Calculated properties

r²SCAN+rVV10 gives Sr3ScZr2As6 (space group C2/m) a scandium electric field gradient (Vzz) of -0.58 ×10²¹ V/m², an EFG asymmetry (Sc) of 0.01, an unsigned quadrupole coupling constant (QCC) of Sc of 3.07 MHz, a highest-frequency Sc NQR line of 0.658 MHz, a zirconium electric field gradient (Vzz) of -1.17 ×10²¹ V/m² and an EFG asymmetry (Zr) of 0.00.
r²SCAN+U gives Rb5LiNiSi2O8 (space group C2/c) a lithium electric field gradient (Vzz) of 0.147 ×10²¹ V/m², an EFG asymmetry (Li) of 0.26, an unsigned quadrupole coupling constant (QCC) of Li of 0.142 MHz, a highest-frequency Li NQR line of 0.072 MHz, a nickel electric field gradient (Vzz) of -23.8 ×10²¹ V/m² and an EFG asymmetry (Ni) of 0.05.
DFT (r2SCAN) gives CaAuGaAl (space group Cmc21) a calcium electric field gradient (Vzz) of 2.27 ×10²¹ V/m², an EFG asymmetry (Ca) of 0.69, an unsigned quadrupole coupling constant (QCC) of Ca of 2.24 MHz, a highest-frequency Ca NQR line of 0.455 MHz, a gallium electric field gradient (Vzz) of -3.16 ×10²¹ V/m² and an EFG asymmetry (Ga) of 0.44.
DFT (r2SCAN) predicts that Mg3SnN (space group Pm-3m) has a magnesium electric field gradient (Vzz) of -3.41 ×10²¹ V/m², an EFG asymmetry (Mg) of 0.00, an unsigned quadrupole coupling constant (QCC) of Mg of 16.4 MHz, a highest-frequency Mg NQR line of 4.92 MHz, a tin electric field gradient (Vzz) of 0.00 ×10²¹ V/m² and a nitrogen electric field gradient (Vzz) of 0.00 ×10²¹ V/m².
DFT (r2SCAN) gives ZrMn2CP (space group Cmcm) a zirconium electric field gradient (Vzz) of 9.23 ×10²¹ V/m², an EFG asymmetry (Zr) of 0.15, an unsigned quadrupole coupling constant (QCC) of Zr of 39.3 MHz, a highest-frequency Zr NQR line of 11.7 MHz, a manganese electric field gradient (Vzz) of -4.01 ×10²¹ V/m² and an EFG asymmetry (Mn) of 0.26.
DFT (r2SCAN) gives RhPd2Ga8 (space group C2/m) a rhodium electric field gradient (Vzz) of 0.92 ×10²¹ V/m², an EFG asymmetry (Rh) of 0.16, a palladium electric field gradient (Vzz) of -1.19 ×10²¹ V/m², an EFG asymmetry (Pd) of 0.42, an unsigned quadrupole coupling constant (QCC) of Pd of 19.0 MHz and a highest-frequency Pd NQR line of 5.52 MHz.
DFT (r2SCAN) predicts that VAu5 (space group Cmmm) has a vanadium electric field gradient (Vzz) of 0.64 ×10²¹ V/m², an EFG asymmetry (V) of 0.24, an unsigned quadrupole coupling constant (QCC) of V of 0.806 MHz and a highest-frequency V NQR line of 0.172 MHz.
DFT (r2SCAN) predicts that Ca2Rh4InGa3 (space group P-4m2) has a calcium electric field gradient (Vzz) of 0.31 ×10²¹ V/m², an EFG asymmetry (Ca) of 0.13, an unsigned quadrupole coupling constant (QCC) of Ca of 0.309 MHz, a highest-frequency Ca NQR line of 0.066 MHz, an indium electric field gradient (Vzz) of -2.85 ×10²¹ V/m² and an EFG asymmetry (In) of 0.00.
DFT (r2SCAN) predicts that Rh6Ge2Si (space group P-62m) has a germanium electric field gradient (Vzz) of 7.34 ×10²¹ V/m², an EFG asymmetry (Ge) of 0.00, an unsigned quadrupole coupling constant (QCC) of Ge of 34.8 MHz, a highest-frequency Ge NQR line of 5.80 MHz, a silicon electric field gradient (Vzz) of -1.17 ×10²¹ V/m² and an EFG asymmetry (Si) of 0.00.
DFT (r2SCAN) predicts that Sr2Ir5Zn12 (space group R-3m) has a strontium electric field gradient (Vzz) of -0.82 ×10²¹ V/m², an EFG asymmetry (Sr) of 0.00, an unsigned quadrupole coupling constant (QCC) of Sr of 6.03 MHz and a highest-frequency Sr NQR line of 1.01 MHz.
r²SCAN+rVV10 gives Na2LiAsSe4 (space group I-4) a lithium electric field gradient (Vzz) of 0.159 ×10²¹ V/m², an EFG asymmetry (Li) of 0.00, an unsigned quadrupole coupling constant (QCC) of Li of 0.153 MHz, a highest-frequency Li NQR line of 0.077 MHz, an arsenic electric field gradient (Vzz) of 0.38 ×10²¹ V/m² and an EFG asymmetry (As) of 0.00.
DFT (r2SCAN) gives Fr2ZnF5 (space group P4/mmm) a francium electric field gradient (Vzz) of 31.3 ×10²¹ V/m², an EFG asymmetry (Fr) of 0.58, a zinc electric field gradient (Vzz) of -8.70 ×10²¹ V/m², an EFG asymmetry (Zn) of 0.00, an unsigned quadrupole coupling constant (QCC) of Zn of 25.7 MHz and a highest-frequency Zn NQR line of 7.70 MHz.